* gaseous Ni(C5Me5)2: ωB97M(2)//PBE0-D3(BJ) energy of the broken-symmetry singlet relative to the triplet 20.2 kJ/mol
* CO bound to hydroxylated monoclinic ZrO2(-111), areal density of bridging OH 4.5/nm², non-dissociative adsorption, θ = 0.75 nm⁻²: rev-vdW-DF2//r2SCAN+rVV10 (remark: not checked against measurements) adsorption energy (negative if bound) -0.44 eV
* La in place of Hf paired with a vacancy of O at the 180° domain wall on (110) in polar orthorhombic (Pca21) HfO2, with the tetragonal pattern reversed and the polar layers in register, charge +1, defect at (0, 0, 0) and (0.25, -0.25, 0.25) of the non-polar parent's cell, 3-fold O site, one defect per 73 Å² of wall, wall moving with oxygen crossing the cation plane: r2SCAN on r2SCAN+rVV10 geometries (remark: not checked against measurements; depends on the cell's width) barrier for the same area of wall without the defect 0.283 eV
* Si–N bond cleavage by HF at Si(NH2)2-NH in the Si(NH2)2NH(SiH2NH)2 ring (silicon nitride cluster model) in aqueous solution, 3 additional explicit water molecules, 1 M etchant, associative mechanism: PBE0-D3(BJ)/SMD//B3LYP-D4 (remark: this method missed its lab check) Gibbs energy of the reactant complex relative to the separated reactants (25 °C) -7.8 kJ/mol, Gibbs energy of the first transition state relative to the separated reactants (Si-F forms, 25 °C) 21.8 kJ/mol, Gibbs energy of the first intermediate relative to the separated reactants (adduct, 25 °C) -25.9 kJ/mol, Gibbs energy of the second intermediate relative to the separated reactants (adduct, 25 °C) 12.2 kJ/mol, Gibbs energy of the third transition state relative to the separated reactants (H transfer, 25 °C) 13.1 kJ/mol, Gibbs energy of the third intermediate relative to the separated reactants (adduct, 25 °C) -8.6 kJ/mol
* free-standing (100) slab of polar orthorhombic (Pca21) Hf0.5Zr0.5O2 with 2 cation layers, P ∥ c, alternating Hf/Zr planes, 2 H2O(ads)/26 Å² on each face: r2SCAN+rVV10 (remark: not checked against measurements; sensitive to the arrangement of H; the k-mesh can miss a band edge) ionisation energy (polarization's positive face) 6.27 eV, ionisation energy (polarization's negative face) 6.44 eV, electron affinity (polarization's positive face) 1.42 eV, electron affinity (polarization's negative face) 1.59 eV, calculated band gap (counting any surface states) 4.85 eV
* ZrO2 + 6.25 at.% Si (cation basis), orthorhombic Pbca, antipolar, cell and ions relaxed to zero stress, single Zr30Si2O64 SQS cell: LDA (remark: not checked against measurements) shortest edge of the pseudocubic cell 4.970 Å, middle edge of the pseudocubic cell 5.024 Å, longest edge of the pseudocubic cell 5.170 Å
* perovskite CaTiO3 with 1 Ca substituting for Ti and 1 O vacancy per 8 formula units, most stable arrangement identified, cell fully relaxed at 0 GPa: r2SCAN+rVV10 (remark: not checked against measurements) energy relative to 0.875 perovskite CaTiO3 + 0.25 rock-salt CaO 339.8 meV per formula unit
* Pt(111) slab with a CH3C adsorbate layer, slab cell with a surface area of 1.29 nm²: rev-vdW-DF2 (remark: a forced packing, past saturation) work function (14.8 per nm²) 2.05 eV, mean Bader charge per adsorbate (14.8 per nm²) -0.20 e
* H-terminated Si(100)-(2×1), one H per surface dimer atom, methylsilane adsorbed, A = 1.18 nm², P = 10 Pa: transition-state theory on HSE06-D3(BJ)//r2SCAN+rVV10 (remark: not checked against measurements) log10 of the equilibrium fractional coverage by the intact molecule, ignoring reactions (250 °C) -8.1
* hydroxylated (0001) surface of α-quartz SiO2 (geminal silanols, 9.7 OH/nm²), ordered monolayer of the silanetriol C12H25F3O3Si (O-H* + R-Si(OH)3 → O-Si(OH)2R* + H2O, R = 12,12,12-trifluorododecyl), Γ = 3.25 molecules nm⁻², 2/cell: rev-vdW-DF2 (remark: this kind of calculation missed its lab check; the silanes aren't cross-linked) monolayer thickness (from the uncoated surface's top atom to the molecules', not counting H) 12.2 Å
* adsorbed CCHCH(C)O on Ir(111): rev-vdW-DF2 net Bader charge on the adsorbate -0.99 e, work function change on adsorption (one adsorbate per 1.03 nm²) -0.47 eV, highest harmonic wavenumber of the adsorbate 3067 cm-1
* LuRu3B2 (space group P6/mmm), at the r2SCAN equilibrium geometry: PBEsol product ρλ of resistivity and mean free path (constant mean free path, along a) 13.5 ×10⁻¹⁶ Ω m², product ρλ of resistivity and mean free path (constant mean free path, along c) 8.58 ×10⁻¹⁶ Ω m², product ρλ of resistivity and mean free path (constant mean free path, from the conductivity's mean over directions) 11.3 ×10⁻¹⁶ Ω m²
* decomposition of adsorbed CH3N(C)CHCH2N(CH2)CH2 to adsorbed CH3N(C)CHCH2 and adsorbed CH2NCH2 on Al/Co-terminated CoAl(110): harmonic transition-state theory on RPBE//rev-vdW-DF2 log10 of the forward rate constant in s⁻¹ (200 °C) 5.1, log10 of the forward rate constant in s⁻¹ (300 °C) 6.6, log10 of the forward rate constant in s⁻¹ (400 °C) 7.7, log10 of the backward rate constant in s⁻¹ (300 °C, per site at unit coverages) -4.2
* β-Si3N4(0001) with 6.0 OH and 6.0 NH per nm², carrying the product of Ru(dmbd)(CO)3 → Ru(dmbd)(CO)2* + CO, reaction Ru(dmbd)(CO)2* + H2 → RuH(CO)2(dmbd·H)*, in-plane cell area 1.50 nm²: rev-vdW-DF2//r2SCAN+rVV10 (remark: not checked against measurements; a lower path may exist; the saddle may be that of another motion; the slab has a lower form) activation barrier (from the adsorbed state) 0.77 eV, transition-state energy (relative to the separated reactants) 0.69 eV
* amorphous WO3 with 4.1 OH per nm² (a model of tungsten's native oxide), inhibitor layer of bis(dimethylamino)dimethylsilane (bound by SiMe2(NMe2)2 + 2 H* → SiC4H13N* + C2H7N), 1.46 nm² cell: ωB97M-V//r2SCAN+rVV10 (remark: r2SCAN+rVV10 missed its lab check on layers' densities and losses; one patch of a glass that a learned potential made; the first product reacted further) reaction energy per added molecule (from 0 to 0.7 per nm²) -1.75 eV, reaction energy per added molecule (from 0.7 to 1.4 per nm²) -1.50 eV, reaction energy per added molecule (from 1.4 to 2 per nm²) -1.04 eV
* Re_2/Gr, most favorable adsorption geometry found, cluster unreacted with the surface: rev-vdW-DF2 (remark: the same calculation in r2SCAN+rVV10 missed its lab check) binding energy per atom against isolated adatoms (positive if bound) 2.70 eV, energy to detach one atom as an isolated adatom 5.41 eV, energy per atom relative to the bulk metal 5.18 eV, binding energy per atom against free atoms (positive if bound) 2.90 eV